At the LDA (VWN) level, Hf2SiPTe2 (P-4m2) shows a density of states within about 0.2 eV of the Fermi level of 0.237 states/eV per atom.
At the HSE06 level, calcium gold boride (CaAu3B) (P4mm, No. 99) shows a density of states within about 0.2 eV of the Fermi level of 0.203 states/eV per atom, a shear modulus (Hill average) of 15.10 GPa, a Young's modulus (Hill average) of 43.35 GPa, an elastic constant C11 of 179.9 GPa, an elastic constant C12 of 59.54 GPa and an elastic constant C13 of 85.71 GPa.
At the HSE06 level, SrPd2SiAs (I4mm, No. 107) shows a density of states within about 0.2 eV of the Fermi level of 0.344 states/eV per atom.
At the SOGGA level, hafnium zirconium tin carbide (HfZrSnC) (P63mc, No. 186) shows a density of states within about 0.2 eV of the Fermi level of 0.385 states/eV per atom.